Calculations on Mg2InPN4 [No. 31] with the RPA on the volume (on r2SCAN's orbitals) yield a V_RPA of 11.90 A^3/atom.
Calculations on CaCu5 [No. 191] with the RPA on the volume (on r2SCAN's orbitals) yield a V_RPA of 15.08 A^3/atom.
Calculations on chalcopyrite CuBS2 with the RPA on the volume (on r2SCAN's orbitals) yield a V_RPA of 14.14 A^3/atom.
With the RPA on the volume (on r2SCAN's orbitals), we obtain for Ge3Te4 [R-3m] a V_RPA of 26.83 A^3/atom.
With the RPA on the volume (on r2SCAN's orbitals), we obtain for Zr2Cu7 [No. 12] a V_RPA of 13.92 A^3/atom.
With the RPA on the volume (on r2SCAN's orbitals), we obtain for Sr4SbAsO [No. 107] a V_RPA of 28.77 A^3/atom.
With the RPA on the volume (on r2SCAN's orbitals), we obtain for Th4P3S [No. 166] a V_RPA of 24.25 A^3/atom.
With the RPA on the volume (on r2SCAN's orbitals), we obtain for Zr2Be17 [No. 166] a V_RPA of 9.33 A^3/atom.
With the RPA on the volume (on r2SCAN's orbitals), we obtain for Sr3Au8 [No. 71] a V_RPA of 23.47 A^3/atom.
Calculations on Si2N3H [Cmc21] with the RPA on the volume (on r2SCAN's orbitals) yield a V_RPA of 10.04 A^3/atom.
Calculations on orthorhombic perovskite NaOsO3 with the RPA on the volume (on r2SCAN's orbitals) yield a V_RPA of 10.78 A^3/atom.
With the RPA on the volume (on r2SCAN's orbitals), we obtain for Mg3(BO3)(OH)2F [No. 6] a V_RPA of 8.98 A^3/atom.